Simulation summary

PET-OMat-S (machine-learned potential) predicts that monoclinic yttrium scandium indium nitride YSc2InN4 (space group P2/m, #10) (+4.5% shear, axes [100] and [010]) has an energy relative to the unstrained cell of 9.425 meV/atom and a shear stress of 5.299 GPa.